Q: What does PBE0-D3(BJ)//ωB97X-D3(BJ) give for gaseous GeH2I2 (name: diiodogermane) (remark: not checked against measurements)?
A: The IP_ad (cation rearranges during geometry optimization) is 9.04 eV and the adiabatic electron affinity (AEA) is 1.63 eV.

Q: What does r²SCAN give for an O atom (bonded to 2 In and 2 Ga; 3.83 Å from the defect) at interstitial H (charge -1; as H on metal; nearest metals In at 1.8 Å, In at 2.2 Å, In at 2.5 Å, In at 3.0 Å and In at 3.1 Å) in amorphous indium gallium oxide with an atomic In:Ga ratio of 3:1 (remark: such values missed their lab check; a learned potential made the glass; usually not the lowest form at this charge; the sign means little, as η is near 1)?
A: The ¹⁷O QCC (C_Q) is -3.06 MHz and the η_Q is 0.94.

Task: estimate the transition-state theory on HSE06-D3(BJ)//r2SCAN+rVV10 result for the reaction O-H* + TiBr4 → O-TiBr3* + HBr at a full inhibitor layer of (dimethylamino)trimethylsilane (bound by SiMe3(NMe2) + H* → SiC3H9* + C2H7N; 0.7 per nm²) on methylated amorphous SiO₂ with 2.8 Si-CH₃/nm² and 1.4 OH/nm² (model of SiOCH) (surface cell area 1.45 nm², p = 10 Pa) (remark: not checked against measurements; one patch of a glass that a learned potential made; the slab may have a lower form; with estimated vibrations).
Answer: log10 of the site-normalized net reaction rate in s⁻¹ at 250 °C, with competing channels neglected -3.0, log10 of the site-normalized net reaction rate in s⁻¹ at 400 °C, with competing channels neglected -2.4 and log10 of the site-normalized net reaction rate in s⁻¹ at 550 °C, with competing channels neglected -1.9

Task: estimate the rev-vdW-DF2 result for the dissociation of adsorbed SiClF₂ into adsorbed SiF₂ and Cl on Ni/Si-terminated NiSi(010) (b < a < c setting) (remark: this method missed its lab check).
Answer: E_TS − E_IS, with the adsorbed reactant as initial state 0.11 eV

Q: What does rev-vdW-DF2 give for the band of the Si-H stretch of SiH bonded to three Si (2 modes per cell) at the reacting site before the step SiH2Cl2(g) → SiHCl2* + H* (at two bonded surface atoms (bare Si and bare Si)) on H/Si(110) (H-capped everywhere but the reacting site) (A_cell = 1.3 nm²)?
A: The intensity-weighted band center in the harmonic approximation is 2061 1/cm.

Q: What does r²SCAN give for an O atom (bonded to 2 In and 2 Zn; to 2 In and 1 Zn without the defect; 2.45 Å from the defect) at an O vacancy holding two H (charge 0; as one H on metal and a hydroxyl; the missing O was bonded to 3 In; nearest metals In at 2.0 Å, In at 2.1 Å, In at 2.3 Å, Zn at 3.0 Å and Zn at 3.2 Å) in non-crystalline InGaZnO₄ (remark: such values missed their lab check; a learned potential made the glass; it may ionize in a larger cell; includes a lasting rearrangement of the glass)?
A: The ¹⁷O QCC (C_Q) is -2.49 MHz and the η_Q is 0.71.

Q: What does transition-state theory on rev-vdW-DF2//r2SCAN+rVV10 give for the reaction SiMe2Cl2 → SiC2H6* + Cl* + Cl* (in which further bonds part too; SiMe2Cl2 = dichlorodimethylsilane) on bare Ru(0001) (1.01 nm² cell, gas at 10 Pa) (remark: this method missed its lab check on sticking probabilities; other bonds change too; with estimated vibrations)?
A: The log10 of the site-normalized net reaction rate in s⁻¹ at 150 °C, with competing channels neglected is 1.7, the log10 of the site-normalized net reaction rate in s⁻¹ at 250 °C, with competing channels neglected is 1.4, the log10 of the site-normalized net reaction rate in s⁻¹ at 350 °C, with competing channels neglected is 1.2 and the log10 of the site-normalized net reaction rate in s⁻¹ at 450 °C, with competing channels neglected is 1.1.

Q: What does ωB97M-V//ωB97X-D3(BJ) give for BH(NH₂)⁺ formation via neutral loss of NH₂ from BH(NH₂)₂⁺ in the gas phase (remark: not checked against measurements)?
A: The ΔE_diss(0 K) is 3.02 eV.